DFT results

[r²SCAN on HSE06 geometries] θ-Al2O3 in C2/m, F on O's site, charge 0, spin 1/2, on the O site with 3 Al at a mean 1.79 Å, about Cs symmetry, nucleus: Al with 6 O at 1.84 to 2.01 Å, 3.23 Å from the atom with the most spin, mean of 2 alike (remark: this charge is never the stable one; the isotropic part lacks core polarization): isotropic hyperfine parameter a for ²⁷Al = 31.1 MHz, axial part b of the aluminum-27 hyperfine interaction (A∥ = A_iso + 2b) = 1.41 MHz
[r²SCAN on HSE06 geometries] wurtzite AlN in P63mc, vacancy of Al, charge -2, spin 1/2, about Cs symmetry, nucleus: Al with 4 N at 1.80 to 1.93 Å, 3.76 Å from the atom with the most spin, mean of 4 alike (remark: the isotropic part lacks core polarization): isotropic hyperfine parameter a for ²⁷Al = -2.38 MHz, axial part b of the aluminum-27 hyperfine interaction (A∥ = A_iso + 2b) = 0.31 MHz